Computed values

Calculations on manganese substituting for hafnium in hafnon (HfSiO4) (charge 0, spin 3/2, about C2v symmetry, nucleus: Mn with 6 O at 1.91 to 2.11 Å, part of the defect and with the most spin) with DD-PBE0 on HSE06 geometries (remark: transition-metal guests' couplings missed their lab check; the orbital term is left out, and may be large) yield an isotropic hyperfine constant a of ⁵⁵Mn of -143 MHz and a uniaxial hyperfine parameter b of manganese-55 (defined by A∥ = a + 2b) of 5.80 MHz.

Calculations on manganese substituting for tin in rutile SnO2 (P42/mnm, no. 136) (charge 0, spin 3/2, about D2h symmetry, nucleus: Mn with 6 O at 1.94 to 1.96 Å, part of the defect and with the most spin) with r2SCAN on HSE06 geometries (remark: transition-metal guests' couplings missed their lab check; the orbital term is left out, and may be large) yield an isotropic hyperfine constant a of ⁵⁵Mn of -112 MHz and a uniaxial hyperfine parameter b of manganese-55 (defined by A∥ = a + 2b) of 4.42 MHz.

With r2SCAN on HSE06 geometries, we obtain for Mn on Ti's site in anatase TiO2 (I41/amd) (charge +1, spin 2, about Cs symmetry, nucleus: Mn with 6 O at 1.84 to 1.94 Å, part of the defect and with the most spin) (remark: transition-metal guests' couplings missed their lab check; a lower, rearranged state exists; a state with opposed spins is lower; the ground state is unsure; the orbital term is left out, and may be large) an isotropic hyperfine constant a of ⁵⁵Mn of -90.3 MHz and a uniaxial hyperfine parameter b of manganese-55 (defined by A∥ = a + 2b) of 1.68 MHz.

Calculations on Mn on Ga's site next to a vacancy of Ga in wurtzite GaN (P63mc) (charge +1, spin 2, about C1 symmetry, nucleus: Mn with 4 N at 1.68 to 1.86 Å, part of the defect and with the most spin) with PBEsol on HSE06 geometries (remark: transition-metal guests' couplings missed their lab check; a state with opposed spins is lower; the ground state is unsure; the orbital term is left out, and may be large) yield an isotropic hyperfine constant a of ⁵⁵Mn of -41.9 MHz and a uniaxial hyperfine parameter b of manganese-55 (defined by A∥ = a + 2b) of -17.0 MHz.